We ran harmonic transition-state theory on rev-vdW-DF2 on Si2H6* + F* → SiH3SiH2* + HF* on the Si-terminated (10-11) surface of hexagonal MoSi2 (remark: this method missed its lab check on barriers; a bond is so stretched that an adsorbate may be little more than its pieces) and found that its common logarithm of the rate constant of the back reaction in s⁻¹ per site, at 300 °C and unit coverages is 2.1.
When the reaction SiH2Cl* → SiH2* + Cl* on Mo(111) is calculated with harmonic transition-state theory on optB88-vdW//rev-vdW-DF2 (remark: the same calculation in rev-vdW-DF2 missed its lab check on barriers; no saddle was found on the path), the common logarithm of the rate constant of the back reaction in s⁻¹ per site, at 300 °C and unit coverages is 6.0.
We ran harmonic transition-state theory on r2SCAN+rVV10//rev-vdW-DF2 on the reaction Zn(Me-amd)(C2H5)* → Zn(C2H5)* + Me-amd* on Ru(0001) (Me-amd: N,N'-dimethylacetamidinate) (remark: the same calculation in rev-vdW-DF2 missed its lab check on barriers; no saddle, as the path falls straight to the products; a reactant or product has no intact minimum) and found that its common logarithm of the rate constant of the back reaction in s⁻¹ per site, at 300 °C and unit coverages is 9.2.